Simulation summary

| Formula | Symmetry | Case | Method | Remark | Result |
|---|---|---|---|---|---|
| cubic Cu | Fm-3m | free-standing (111) slab, 0.62 nm thick,, 3 atomic planes, ordered array of 9 F adatoms per nm² on the upper surface | r2SCAN meta-GGA | - | height of F above the film's highest atom 1.32 Å; shortest distance from adsorbed F to Cu 1.96 Å |
| WSi2 | I4/mmm | free-standing 0.68 nm thick (110) film, 3 atomic layers, with 5.6 F atoms/nm² adsorbed in an ordered layer on the top face | r2SCAN meta-GGA | magnetic here, unlike the bulk, perhaps spuriously | height of F above the film's highest atom 1.93 Å; shortest distance from adsorbed F to W 1.93 Å |